Computed values

Task: estimate the HSE06 on r2SCAN geometries result for an O atom (bonded to 1 In, 2 Ga and 1 Zn; 2.91 Å from the defect) at an O vacancy with one H 3.5 Å away (charge -1; as H on metal; the missing O was bonded to 1 In, 1 Ga and 1 Zn; the metals nearest to the vacant site are Zn at 1.7 Å, In at 1.9 Å, In at 2.4 Å, Zn at 3.3 Å and In at 3.4 Å) in a-In–Ga–Zn–O with cation ratio In:Ga:Zn = 2:1:2 (remark: such values missed their lab check; a learned potential made the glass; it may ionize in a larger cell; metals trap two of the electrons, and in HSE06 such forms are almost never as stable as charge +1).
Answer: ¹⁷O NMR quadrupolar coupling parameter C_Q 1.79 MHz

Task: estimate the DFT-r2SCAN result for carbon trapped by the niobium vacancy in hexagonal NbSi₂ (niobium disilicide) in P6₂22 (C coordinated by 4 Si, vacancy formation energy included, C from CH₄ releasing H₂, removed Nb referenced to elemental Nb) (remark: not checked against measurements).
Answer: heat of solution without zero-point correction 7.04 eV and heat of solution with zero-point correction 6.46 eV

Task: estimate the rev-vdW-DF2//PBE0-D3(BJ) result for the gas-phase reaction CH2CCHNCH2 → CH2NCHCCH + H (remark: not checked against measurements).
Answer: ΔHr(T = 298 K) 352.9 kJ/mol

Task: estimate the r2SCAN+rVV10 result for wurtzite Zn0.67Mg0.33O with Sr on 16.7% of the cation sites (stress-free, one quasi-random Zn24Mg16Sr8O48 cell) (remark: this method missed its lab check).
Answer: ordinary component of the high-frequency dielectric tensor, E ⊥ c 3.59 and electronic contribution-only relative permittivity ε∞,33, 3 ∥ c 3.63

Q: What does HSE06 ΔSCF on r2SCAN+rVV10 geometries give for a C atom (in a molecule with no bond to the surface; bonded to 3 H and C; one of 3 alike) of intact adsorbed tBuCOOH on β-Si3N4(0001) with 6.0 NH2 and 6.0 NH per nm² (coverage 0.67 per nm²) (remark: its lab check passed, but had no case like this)?
A: The C 1s BE (vs. E_vac of the adsorbate-free surface, one-point calibration to experiment) is 288.88 eV.

Task: estimate the RPBE//rev-vdW-DF2 result for Si₂H₆* + Cl* → SiH₃SiH₂* + HCl* on Si-terminated NiSi₂(111) with a Cl precoverage of 8.7 per nm² (in-plane cell area 1.15 nm²) (remark: the surface itself rearranges; the layer rearranges into a higher form than its reference, and a lower one may exist; the barrier may be too high, as the path starts above the reactants' lowest state; a lower path, on which other bonds change too, may exist).
Answer: ΔE‡ from the separately adsorbed reactants 3.59 eV and Ea of the reverse step, with the products adsorbed apart as the reference 2.63 eV

Task: estimate the B3LYP-D4/C-PCM with 12 explicit outer waters result for the aqueous species Ag(C₃H₃N₂)₂⁻ (linear, singlet, ligand bound by 2 ring N; ligand, in any protonation state: imidazole).
Answer: avg. d(Ag–N_ring) 2.080 Å, no. of H-bonds donated to outer H₂O 0.00 and hydrogen-bond number NHB (donor: outer waters, acceptor: solute) 4

Q: What does optB88-vdW//rev-vdW-DF2 give for MoO₂(acac)2 on O-precovered Mo(110) (4.6 O per nm²) (1.75 nm² cell, acac: acetylacetonate) (remark: the same calculation in rev-vdW-DF2 missed its lab check on clean surfaces)?
A: The adsorption energy E_ads (negative = bound) is -5.48 eV.